At the HSE06 level, LuNi₄Ge (F-43m) shows a cell volume per atom of 13.2 Å3/atom.